{"compound": "AlMnNi2C", "space_group": "P4/mmm, No. 123", "method": "r2SCAN", "density of states within about 0.2 eV of the Fermi level [states/eV per atom]": 0.524, "spin polarisation near the Fermi level [%]": -5.81, "largest spin moment on one atom [μB]": 2.633}
{"compound": "ordered VS1.5Se0.5", "space_group": "P3m1, No. 156", "system": "in the unit cell of Cr2S3Se", "method": "LDA (VWN)", "density of states within about 0.2 eV of the Fermi level [states/eV per atom]": 0.970, "largest spin moment on one atom [μB]": 0.000}
{"compound": "SrNiCuAu", "space_group": "Pm", "system": "+0.5% biaxial strain in the (100) plane", "method": "r2SCAN", "density of states within about 0.2 eV of the Fermi level [states/eV per atom]": 0.462, "energy relative to the unstrained cell [meV/atom]": 0.323, "mean in-plane stress, positive in tension [GPa]": 0.536}
{"compound": "CdP2", "space_group": "R3m, No. 160", "method": "HSE06", "density of states within about 0.2 eV of the Fermi level [states/eV per atom]": 0.078}
{"compound": "PdZnO2", "space_group": "R-3m, No. 166", "system": "under +1.8% shear between [1-100] and [0001]", "method": "r2SCAN", "density of states within about 0.2 eV of the Fermi level [states/eV per atom]": 0.662, "mean Fermi velocity [10⁵ m/s]": 3.806, "energy relative to the unstrained cell [meV/atom]": 0.509, "shear stress [GPa]": 0.796}
{"compound": "RbOsOBr4", "space_group": "C2/m, No. 12", "system": "in the unit cell of KOsOBr4", "method": "rev-vdW-DF2", "remark": "doubtful: the average over energy may be far from the value at the Fermi level itself, and can even change the other way", "density of states within about 0.2 eV of the Fermi level [states/eV per atom]": 0.933}
{"compound": "Ba2PtCuSb2", "space_group": "P-6m2, No. 187", "system": "biaxially strained by -1.5% in the (0001) plane", "method": "PBEsol", "density of states within about 0.2 eV of the Fermi level [states/eV per atom]": 0.388, "energy relative to the unstrained cell [meV/atom]": 6.821, "mean in-plane stress, positive in tension [GPa]": -2.588}
{"compound": "PtCo3Ge2", "space_group": "P-6m2, No. 187", "method": "N12", "density of states within about 0.2 eV of the Fermi level [states/eV per atom]": 0.845, "spin polarisation near the Fermi level [%]": -19.12, "largest spin moment on one atom [μB]": 0.536}
{"compound": "In2Se", "space_group": "P-3m1, No. 164", "method": "LDA (VWN)", "density of states within about 0.2 eV of the Fermi level [states/eV per atom]": 0.306}
{"compound": "CoCuAl", "space_group": "Imma, No. 74", "method": "PBEsol", "density of states within about 0.2 eV of the Fermi level [states/eV per atom]": 1.087, "spin polarisation near the Fermi level [%]": -60.23}
{"compound": "Ir8Ag", "space_group": "I4/mmm, No. 139", "method": "MVS", "density of states within about 0.2 eV of the Fermi level [states/eV per atom]": 0.989}
{"compound": "V3Mo3RhGa", "space_group": "R3, No. 146", "method": "MS2", "density of states within about 0.2 eV of the Fermi level [states/eV per atom]": 1.199}
{"compound": "Heusler FeCo2In", "space_group": "Fm-3m, No. 225", "method": "HISS", "density of states within about 0.2 eV of the Fermi level [states/eV per atom]": 0.348, "spin polarisation near the Fermi level [%]": -41.16, "largest spin moment on one atom [μB]": 3.443}
{"compound": "CuIn5", "space_group": "P4/mmm, No. 123", "method": "PBEsol", "remark": "doubtful", "density of states within about 0.2 eV of the Fermi level [states/eV per atom]": 0.444}
{"compound": "La2CuAu3Pb4", "space_group": "P-4m2, No. 115", "system": "in the unit cell of La2CuAu3Sn4", "method": "r2SCAN", "remark": "doubtful", "density of states within about 0.2 eV of the Fermi level [states/eV per atom]": 0.327}
{"compound": "FeCo2Ir2ZnGa2", "space_group": "P4mm, No. 99", "method": "r2SCAN", "density of states within about 0.2 eV of the Fermi level [states/eV per atom]": 0.362, "spin polarisation near the Fermi level [%]": -23.23, "largest spin moment on one atom [μB]": 3.119}
{"compound": "Lu5Ru4In", "space_group": "P4/mmm, No. 123", "system": "in the unit cell of Sc5Ru4In", "method": "r2SCAN", "density of states within about 0.2 eV of the Fermi level [states/eV per atom]": 0.518, "shear modulus (Hill average) [GPa]": 68.98, "Young's modulus (Hill average) [GPa]": 182.8, "elastic constant C11 [GPa]": 279.5, "elastic constant C12 [GPa]": 131.4, "elastic constant C13 [GPa]": 133.6}
{"compound": "FeTe", "space_group": "Fm-3m, No. 225", "system": "in the unit cell of GaTe", "method": "WC", "density of states within about 0.2 eV of the Fermi level [states/eV per atom]": 2.933, "mean Fermi velocity [10⁵ m/s]": 1.636, "spin polarisation near the Fermi level [%]": -80.99, "largest spin moment on one atom [μB]": 3.111, "expt.": "unstrained FeTe (P4/nmm): ordered moment 2.3 μB (for Fe, approximate)"}
{"compound": "Ba2Zn7Al", "space_group": "P-4m2, No. 115", "method": "vdW-DF3-opt2", "density of states within about 0.2 eV of the Fermi level [states/eV per atom]": 0.641}
{"compound": "MnPd2Li", "space_group": "Fm-3m", "system": "on the lattice of MnPd2Ga", "method": "LDA (VWN)", "density of states within about 0.2 eV of the Fermi level [states/eV per atom]": 0.305, "mean Fermi velocity [10⁵ m/s]": 6.380, "spin polarisation near the Fermi level [%]": -9.18, "largest spin moment on one atom [μB]": 3.807}
{"compound": "RuNiAl", "space_group": "P3m1, No. 156", "method": "r2SCAN", "density of states within about 0.2 eV of the Fermi level [states/eV per atom]": 0.892, "spin polarisation near the Fermi level [%]": -31.47, "largest spin moment on one atom [μB]": 0.705}
{"compound": "Co5In2Ni", "space_group": "R3m, No. 160", "method": "N12", "density of states within about 0.2 eV of the Fermi level [states/eV per atom]": 1.118, "spin polarisation near the Fermi level [%]": -66.28, "largest spin moment on one atom [μB]": 1.738}
{"compound": "Hf2Ge", "space_group": "I4/mcm, No. 140", "system": "biaxially strained by -0.8% in the (110) plane", "method": "r2SCAN", "density of states within about 0.2 eV of the Fermi level [states/eV per atom]": 0.369, "energy relative to the unstrained cell [meV/atom]": 2.334, "mean in-plane stress, positive in tension [GPa]": -2.390}
{"compound": "ScHf2N3", "space_group": "P-3m1, No. 164", "method": "HSE06", "density of states within about 0.2 eV of the Fermi level [states/eV per atom]": 0.205}